Compound & Theory & Remark & DC dielectric constant \\
\hline
amorphous Pb50Ba45Bi5 oxide & DFT-r2SCAN & a learned potential made the glass & 14.8 \\
amorphous Ga-Zn-W-In-O (cation ratio Ga:Zn:W:In = 37:34:20:9) & DFT-r2SCAN & a learned potential made the glass & 12.1 \\
amorphous silver-arsenic-antimony-selenium (15 at.% Ag, 15 at.% As, 20 at.% Sb and 50 at.% Se) & DFT-r2SCAN & a learned potential made the glass & 20.6 \\
amorphous Zn32Sn26In23Mg19 oxide & DFT-r2SCAN & a learned potential made the glass & 15.0 \\
amorphous Si₃₈.₉O₂₇.₅N₃₃.₆ & DFT-r2SCAN & a learned potential made the glass & 6.88 \\
amorphous Ba-doped Ta₂O₅ (20 cation % Ba) & DFT-r2SCAN & a learned potential made the glass & 17.2 \\
amorphous B₀.₄₃₁C₀.₁₃₈N₀.₄₃₁:H (42 at.% H, density 2.007 g/cm³) & DFT-r2SCAN & a learned potential made the glass & 5.46 \\
amorphous Zn-Ge-W-O (cation ratio Zn:Ge:W = 55:30:15) & DFT-r2SCAN & a learned potential made the glass & 10.8 \\